Computed values

When YMgZn17 in R3m is calculated with DFT-r2SCAN, the absorption of a small sphere in water (400 to 700 nm) is 8.0 μm²/μm³ and the absorption of a small sphere in water (700 to 1350 nm) is 3.1 μm²/μm³.
We ran DFT-r2SCAN on Rh2CrGa in P4/mmm and found that its absorption of a small sphere in water (400 to 700 nm) is 13 μm²/μm³ and its absorption of a small sphere in water (700 to 1350 nm) is 4.7 μm²/μm³.
When CrFeRuGe in F-43m is calculated with DFT-r2SCAN, the absorption of a small sphere in water (400 to 700 nm) is 7.4 μm²/μm³ and the absorption of a small sphere in water (700 to 1350 nm) is 2.4 μm²/μm³.
We ran DFT-r2SCAN on BaMn2Ga9 in P6/mmm and found that its absorption of a small sphere in water (400 to 700 nm) is 11 μm²/μm³ and its absorption of a small sphere in water (700 to 1350 nm) is 4.1 μm²/μm³.
When Sr2Pd2Bi in Immm is calculated with r2SCAN+rVV10, the absorption of a small sphere in water (400 to 700 nm) is 19 μm²/μm³ and the absorption of a small sphere in water (700 to 1350 nm) is 7.7 μm²/μm³.
We ran DFT-r2SCAN on Ta6NbW5 in Immm and found that its absorption of a small sphere in water (400 to 700 nm) is 14 μm²/μm³ and its absorption of a small sphere in water (700 to 1350 nm) is 4.9 μm²/μm³.
When Sc3Au4Si2 in C2/m is calculated with DFT-r2SCAN, the absorption of a small sphere in water (400 to 700 nm) is 16 μm²/μm³ and the absorption of a small sphere in water (700 to 1350 nm) is 6.1 μm²/μm³.
When BaPt2 in P6/mmm is calculated with DFT-r2SCAN, the absorption of a small sphere in water (400 to 700 nm) is 9.0 μm²/μm³ and the absorption of a small sphere in water (700 to 1350 nm) is 1.7 μm²/μm³.